Computed values

lithium silver fluoride (Li3AgF4) (R-3m) / SevenNet-l3i5+D3(BJ) (machine-learned potential) / lowest q = 0 optical phonon frequency ν_opt (minus sign if imaginary) 55.55 cm⁻¹
CuZnNI (R3m) / PET-OMat-S (machine-learned potential) / lowest q = 0 optical phonon frequency ν_opt (minus sign if imaginary) -66.95 cm⁻¹
GaAlAsSb (P3m1), (0001) in-plane biaxial strain of -1.6% / PBE / lowest q = 0 optical phonon frequency ν_opt (minus sign if imaginary) 49.05 cm⁻¹
aluminum yttrium oxide (AlYO3) (P3m1), pressurized to 6 GPa / vdW-DF-cx / lowest q = 0 optical phonon frequency ν_opt (minus sign if imaginary) 161.2 cm⁻¹
WSeTe (P-3m1), +1% biaxial strain in the (0001) plane / r2SCAN+D3(BJ) / lowest q = 0 optical phonon frequency ν_opt (minus sign if imaginary) 22.04 cm⁻¹
Si2GeSn (P-4m2), (001) in-plane biaxial strain of +2.4% / LAK / lowest q = 0 optical phonon frequency ν_opt (minus sign if imaginary) 100.9 cm⁻¹
Cd6SSe2Te3 (P3m1) / Stillinger-Weber (force field) / lowest q = 0 optical phonon frequency ν_opt (minus sign if imaginary) 29.07 cm⁻¹
lithium bismuth oxide (LiBiO2) (R-3m) / PBE+D3(BJ) / lowest q = 0 optical phonon frequency ν_opt (minus sign if imaginary) -133.0 cm⁻¹
CuAu-ordered InGaSb2 / PET-MAD-S 1.6 (machine-learned potential) / lowest q = 0 optical phonon frequency ν_opt (minus sign if imaginary) 51.05 cm⁻¹
wurtzite indium phosphide (P63mc), (0001)-plane biaxial strain: +2%, cell clamped out of plane / GFN1-xTB (tight binding) / lowest q = 0 optical phonon frequency ν_opt (minus sign if imaginary) 49.83 cm⁻¹
tantalum titanium silicide (TaTiSi) (P3212) / PET-OMat-S (machine-learned potential) / lowest q = 0 optical phonon frequency ν_opt (minus sign if imaginary) 71.04 cm⁻¹
In2SeS (P-3m1), (0001) in-plane biaxial strain of -4.5% / PBE+D3(BJ) / lowest q = 0 optical phonon frequency ν_opt (minus sign if imaginary) 15.43 cm⁻¹
Fe6Cd2CN (P4/mmm) / SevenNet-0 (machine-learned potential) / lowest q = 0 optical phonon frequency ν_opt (minus sign if imaginary) 81.96 cm⁻¹
sodium indium scandium oxide (Na2InScO4) (P-3m1) / PBEsol / lowest q = 0 optical phonon frequency ν_opt (minus sign if imaginary) -121.0 cm⁻¹
lonsdaleite silicon / rSCAN / lowest q = 0 optical phonon frequency ν_opt (minus sign if imaginary) 111.0 cm⁻¹
In2GaAlO6 (P-6m2) / PBEsol / lowest q = 0 optical phonon frequency ν_opt (minus sign if imaginary) 87.41 cm⁻¹ / ε∞ (isotropic average) 4.233 / orientationally averaged refractive index in the long-wavelength limit 2.057 / refractive index difference ne − no -0.022
CsCl-type LiHg, +1.5% [110] uniaxial strain / PET-OMat-S (machine-learned potential) / lowest q = 0 optical phonon frequency ν_opt (minus sign if imaginary) 229.7 cm⁻¹
Al2AsSb (P-4m2), -2% uniaxial strain along [110] / PBEsol / lowest q = 0 optical phonon frequency ν_opt (minus sign if imaginary) 72.33 cm⁻¹
B2NAs (P-6m2) / GFN1-xTB (tight binding) (remark: doubtful: it relaxed to a cell whose proportions differ from the given one's by over 8%) / lowest q = 0 optical phonon frequency ν_opt (minus sign if imaginary) -429.2 cm⁻¹
W-Mo compound WMo (Cmmm), -0.8% [001] uniaxial strain / PBE / lowest q = 0 optical phonon frequency ν_opt (minus sign if imaginary) 140.7 cm⁻¹
Si5C3 (P-43m), (001) in-plane biaxial strain of +1.5% / PBE / lowest q = 0 optical phonon frequency ν_opt (minus sign if imaginary) 245.9 cm⁻¹
VHfCN (R3m) / SevenNet-l3i5 (machine-learned potential) / lowest q = 0 optical phonon frequency ν_opt (minus sign if imaginary) 145.1 cm⁻¹
HfSiN2O (Cc) / MACE-MPA-0+D3(BJ) (machine-learned potential) / lowest q = 0 optical phonon frequency ν_opt (minus sign if imaginary) 113.2 cm⁻¹
Ga2AlN2Sb (P3m1) / PBE / lowest q = 0 optical phonon frequency ν_opt (minus sign if imaginary) 37.98 cm⁻¹